## Yb2MgS4 in Fd-3m, (110) surface, ending in 0.5 S (out of YbS2) over YbMgS2
DFT-r2SCAN results
work function Φ: 6.54 eV

## Au₂ZrAl in Fm-3m, (111) facet, top layer half a plane of Au, then Zr
DFT-r2SCAN results
work function Φ: 4.12 eV

## ordered Ta₀.₅Nb₀.₅C in R-3m, (10-14) facet, top layer TaNbC₂, then TaNbC₂
DFT-r2SCAN results
work function Φ: 3.62 eV

## V₆GeSb in Pm-3, (111) facet, top layer Ge, then 3 V
DFT-r2SCAN results
work function Φ: 4.20 eV

## Hf2RhAl3 in R-3m, (01-12) surface, ending in half a plane of Al over Hf
DFT-r2SCAN results
work function Φ: 4.03 eV

## Li₃In₂ in R-3m, (10-11) facet, top layer Li, then In, Li and In
DFT-r2SCAN results
work function Φ: 3.32 eV

## CrCoP in Pnma, (100) facet, top layer Cr, then Co
DFT-r2SCAN results
work function Φ: 3.84 eV

## Zr₈N₇ in C2/m, (20-1) facet, top layer Zr₄N₃, then Zr₄N₄
DFT-r2SCAN results
work function Φ: 2.69 eV

## BaFeNiAs₂ in I-4m2, (101) facet, top layer As, then Fe
DFT-r2SCAN results
work function Φ: 4.30 eV

## HfTaCr₄ in F-43m, (111) facet, top layer 3 Cr, then Ta
DFT-r2SCAN results
work function Φ: 4.99 eV

## Mn3Co4Si in I4/mmm, (001) surface, ending in 2 Co over MnSi
DFT-r2SCAN results
work function Φ: 4.21 eV

## Ag4Cu3F10 in I4/mmm, (001) surface, ending in CuF2 over Ag
DFT-r2SCAN results
work function Φ: 5.95 eV

## EuAl₂Ge₂ in P-3m1, (10-11) facet, top layer Al, then Ge
DFT-r2SCAN results
work function Φ: 3.39 eV

## ThNi₂B₂C in I4/mmm, (101) facet, top layer Th, then Ni
DFT-r2SCAN results
work function Φ: 2.63 eV

## Ruddlesden–Popper La₄Co₃O₁₀ in P2₁/c, (100) facet, top layer O, then La
DFT-r2SCAN results
work function Φ: 2.73 eV

## CaSn in Cmcm, (001) facet, top layer CaSn, then CaSn
DFT-r2SCAN results
work function Φ: 3.65 eV

## half-Heusler MgCuSn, (110) facet, top layer MgCuSn, then MgCuSn
DFT-r2SCAN results
work function Φ: 4.29 eV

## Sc₃SeS₂ in Immm, (011) facet, top layer half a plane of Se, then Sc
DFT-r2SCAN results
work function Φ: 3.71 eV

## delta3-MoN, (10-10) facet, top layer 2 N, then Mo
DFT-r2SCAN results
work function Φ: 4.33 eV
measured: MoN (phase not stated): work function 5.33 eV (capacitor top electrode material)

## SmZnTl in P6₃/mmc, (11-21) facet, top layer half a plane of Sm, then ZnTl
DFT-r2SCAN results
work function Φ: 3.70 eV

## shandite-type Ni₃In₂S₂, (0001) facet, top layer In, then S
DFT-r2SCAN results
work function Φ: 4.58 eV

## NbAu in Cmme, (111) surface, ending in Nb over Au
DFT-r2SCAN results
work function Φ: 4.25 eV

## CuAsO₃ in R-3, (2-1-19) facet, top layer O, then Cu₂As₂O₄
DFT-r2SCAN results
work function Φ: 5.57 eV

## Ti₅GaSb₂ in I4/mcm, (100) facet, top layer Ti, then Sb
DFT-r2SCAN results
work function Φ: 4.21 eV

## CsCl-type HoAu, (100) facet, top layer half a plane of Au, then Ho
DFT-r2SCAN results
work function Φ: 4.13 eV

## Nb5Si3 in I4/mcm, (110) surface, ending in Nb2Si2 over 2 Nb
DFT-r2SCAN results
work function Φ: 4.31 eV

## GdFe4Al8 in I4/mmm, (100) surface, ending in GdAl4 over Al
DFT-r2SCAN results
work function Φ: 4.17 eV

## Ti₇SiN₈ in Fm-3m, (111) facet, top layer N (out of 3 N), then N
DFT-r2SCAN results
work function Φ: 5.11 eV

## Sc₆Zn₅Sn in Cmmm, (100) facet, top layer Sc₆Zn₅Sn, then Sc₆Zn₅Sn
DFT-r2SCAN results
work function Φ: 3.92 eV

## TaNb5 in Cmmm, (110) surface, ending in half a plane of Nb over Nb, Nb and Ta
DFT-r2SCAN results
work function Φ: 3.91 eV

## Co₃Ru in P-6m2, (0001) facet, top layer Ru, then Co
DFT-r2SCAN results
work function Φ: 5.18 eV

## LaPd₂SbP in P4/nmm, (101) facet, top layer La, then PdP
DFT-r2SCAN results
work function Φ: 3.33 eV